| compound | case | functional | remark | interaction energy (0.4 Å apart) [eV] | interaction energy (0.45 Å apart) [eV] | interaction energy (0.5 Å apart) [eV] | interaction energy (0.6 Å apart) [eV] | interaction energy (0.7 Å apart) [eV] | interaction energy (0.8 Å apart) [eV] |
|---|---|---|---|---|---|---|---|---|---|
| an isolated pair of neutral Mg and Cl atoms | lowest electronic state found, relative to the separate atoms | scalar-relativistic LDA | not checked against measurements | 988.5 | 748.4 | 553.5 | 311.4 | 186.5 | 118.5 |